{"formula": "near-interfacial V_O in an amorphous La2O3/SiO2 bilayer, both layers amorphous", "case": "4.4 Å from interface 1 in a-SiO2, coordinated by 2 Si", "xc": "HSE", "remark": "one site in one model; shallow levels aren't counted; includes a wider rearrangement of the stack", "stable charge with the Fermi level at the VBM of amorphous La2O3 [e]": 2, "stable charge with the Fermi level at the CBM of amorphous La2O3 [e]": 0.00}